First-principles data

Formula, Space group, Functional, Permittivity at 633 nm (ε1), Permittivity at 633 nm (ε2)
Ba₄O₃F, "Pm-3m, no. 221", DFT (r2SCAN), 0.06, 0.33
Y₂TiRh₄P₃, "P-4m2, no. 115", DFT (r2SCAN), 12, 15
Pd2Ag, C2/m, DFT (r2SCAN), -6.7, 18
Sr₂RhAg, "P4/mmm, no. 123", DFT (r2SCAN), -6.9, 15
La6GeAs2Se3, C2/m, r2SCAN+rVV10, 5.6, 4.6
Sc₂Pd, "Fd-3m, no. 227", DFT (r2SCAN), 3.7, 18
YAg₃Al₂, "Cmcm, no. 63", DFT (r2SCAN), -3.9, 17
MgIrSb, "Pnma, no. 62", DFT (r2SCAN), -0.38, 11
ordered FeRh₂In₀.₅Al₀.₅, "P4/mmm, no. 123", DFT (r2SCAN), 8.4, 28
ScTaAl₄, "F-43m, no. 216", DFT (r2SCAN), 9.0, 33
Zr₂TaZn, "P4/mmm, no. 123", DFT (r2SCAN), 2.4, 16
Nb₃Ni, "Cmmm, no. 65", DFT (r2SCAN), -15, 26